Simulation summary

We ran scalar-relativistic LDA on an isolated pair of neutral P and Hg atoms (lowest electronic state found, relative to the separate atoms) (remark: not checked against measurements) and found that its two-body interaction energy at 1.2 Å separation is 54.31 eV, its two-body interaction energy at 1.3 Å separation is 34.88 eV, its two-body interaction energy at 1.4 Å separation is 22.28 eV, its two-body interaction energy at 1.5 Å separation is 14.00 eV, its two-body interaction energy at 1.6 Å separation is 8.556 eV and its two-body interaction energy at 1.8 Å separation is 2.720 eV. We ran scalar-relativistic LDA on an isolated neutral Al–La atom pair (lowest-lying state found, measured from the free-atom dissociation limit) (remark: not checked against measurements) and found that its two-body interaction energy at 1.2 Å separation is 65.83 eV, its two-body interaction energy at 1.3 Å separation is 44.88 eV, its two-body interaction energy at 1.4 Å separation is 29.89 eV, its two-body interaction energy at 1.5 Å separation is 19.53 eV, its two-body interaction energy at 1.6 Å separation is 12.48 eV and its two-body interaction energy at 1.8 Å separation is 4.453 eV. We ran scalar-relativistic ωB97M-V on an isolated pair of neutral Se and Nb atoms (lowest electronic state found, relative to the separate atoms) (remark: not checked against measurements) and found that its two-body interaction energy at 1.3 Å separation is 46.56 eV, its two-body interaction energy at 1.4 Å separation is 28.99 eV, its two-body interaction energy at 1.5 Å separation is 17.16 eV, its two-body interaction energy at 1.6 Å separation is 9.181 eV, its two-body interaction energy at 1.8 Å separation is 0.295 eV and its two-body interaction energy at 2 Å separation is -3.316 eV. When an isolated neutral Pd–Hg atom pair (lowest-lying state found, measured from the free-atom dissociation limit) is calculated with scalar-relativistic r²SCAN (remark: not checked against measurements), the two-body interaction energy at 0.9 Å separation is 468.1 eV, the two-body interaction energy at 1 Å separation is 297.2 eV, the two-body interaction energy at 1.1 Å separation is 192.0 eV, the two-body interaction energy at 1.2 Å separation is 125.7 eV, the two-body interaction energy at 1.3 Å separation is 82.23 eV and the two-body interaction energy at 1.4 Å separation is 53.54 eV.